First-principles data

According to r2SCAN+rVV10, the reaction PH2* → PH* + H* (decomposition of an adsorbed fragment; the group's H moves to a surface Si atom that is three or more bonds from its site, and its P atom bonds to a surface Si atom that is bonded to its site) at neighbouring atoms of two dimers in one row (Si-PH2 and Si-H) on otherwise clean Si(001)-2×1 (2.36 nm² cell) (remark: the reference surface isn't in its lowest form) has a ZPE correction to the barrier of -0.10 eV. According to r2SCAN+rVV10, the reaction O-SiH3* + NH3 → O-SiH2(NH2)* + H2 (co-reactant's ligand exchange; following O-H* + SiH3(NiPr2) → O-SiH3* + HNiPr2; the grafted Si is bonded to one O of the surface) on α-cristobalite SiO2(101) with 4.9 single silanols per nm² (1.63 nm² cell) has a difference in zero-point energy between the transition state and the adsorbed state of -0.06 eV, a zero-point energy correction to the transition-state energy relative to the separated reactants of 0.02 eV, a ZPE shift of the initial-state adsorption energy (before reaction) of 0.09 eV and a ZPE(separated products) − ZPE(separated reactants) of -0.12 eV. According to r2SCAN+rVV10, the reaction Ge2H6(g) + Cl* → GeH3* + GeH3Cl(g) (exchange with a surface group; the two bonds swap partners) at a surface Ge atom next to Ge on Cl-covered Si(001)-2×1 (2.36 nm² cell) has a difference in zero-point energy between the transition state and the adsorbed state of -0.02 eV, a zero-point energy correction to the transition-state energy relative to the separated reactants of -0.01 eV, a ZPE shift of the initial-state adsorption energy (before reaction) of 0.01 eV and a ZPE(separated products) − ZPE(separated reactants) of 0.02 eV. According to r2SCAN+rVV10, the reaction Si2H6(g) → SiH3* + SiH3* (dissociative adsorption) at the two atoms of one dimer (bare Si and bare Si) on otherwise H-covered Si(001)-2×1, with one C atom in the nearest like top site that isn't bonded to the site (2.36 nm² cell) has a difference in zero-point energy between the transition state and the adsorbed state of 0.00 eV, a zero-point energy correction to the transition-state energy relative to the separated reactants of 0.03 eV, a ZPE shift of the initial-state adsorption energy (before reaction) of 0.04 eV and a zero-point energy correction to the reaction energy from the separated reactants to the product of 0.04 eV.